DFT results

With LAK on r2SCAN geometries, we obtain for Sb-doped 4H-SiC (P6₃mc, 1.0×10²¹ cm⁻³, 2.08% of C sites substituted) (periodically repeated neutral dopants, h site coordinated by 4 Si, r2SCAN lattice constants of the pristine host, site symmetry 3m, no SOC) (remark: not checked against measurements; another form is close in energy, and other methods may prefer it) an E$_v$(doped) − E$_v$(undoped) for the lowest sublevel of the split edge of -0.345 eV, a spectral weight w of the lowest-lying state split from the VB edge of 35 %, a shift of the second-lowest VBM sublevel (doped − undoped) of 0.289 eV and a spectral weight of the second-lowest sublevel of the split valence band edge of 59 %. Calculations on Al-doped 4H-SiC (P6₃mc, 1.3×10²¹ cm⁻³, 2.78% of C sites substituted) (periodically repeated neutral dopants, k site coordinated by 4 Si, r2SCAN lattice constants of the pristine host, site symmetry 3m, no SOC) with HSE06 on r2SCAN geometries (remark: not checked against measurements; another form is close in energy, and other methods may prefer it) yield an energy shift on doping of the lowest component of the split valence band maximum in the majority-spin channel of -0.181 eV, a spectral weight carried by the lowest level split from the top of the valence band, for majority spin of 78 %, a doping-induced shift of the second-lowest level of the split valence band edge (majority spin) of 1.383 eV and a spectral weight of the second-lowest VBM-derived level (majority spin) of 15 %. Calculations on rhombohedral InGaZnO$_4$ (R3m) with Si substituting for 25% of the Zn (3.1×10²¹ dopants per cm³) (crystalline, Ga and Zn in distinct layers, ordered neutral dopants, lattice constants fixed at pristine r2SCAN values, SOC neglected) with r2SCAN (remark: not checked against measurements; the valence band edge is ill-defined) yield an E$_v$(doped) − E$_v$(undoped) for the lowest sublevel of the split edge of -1.166 eV, a spectral weight w of the lowest-lying state split from the VB edge of 18 %, a shift of the second-lowest VBM sublevel (doped − undoped) of -0.410 eV and a spectral weight of the second-lowest sublevel of the split valence band edge of 28 %. With HSE06 on r2SCAN+rVV10 geometries, we obtain for 2H-MoSe$_2$ (P63/mmc) doped on the Se site to P/(P + Se) = 6.25% (2.0×10²¹ cm⁻³) (periodically doped bulk layered solid, neutral dopants, cell held at the pristine r2SCAN+rVV10 size and shape, no spin-orbit interaction) (remark: not checked against measurements; its carriers are neither clearly free nor bound; the valence band edge is ill-defined) an E$_v$(doped) − E$_v$(undoped) for the lowest sublevel of the split edge of -0.511 eV, a spectral weight w of the lowest-lying state split from the VB edge of 31 %, a shift of the second-lowest VBM sublevel (doped − undoped) of 0.572 eV and a spectral weight of the second-lowest sublevel of the split valence band edge of 66 %.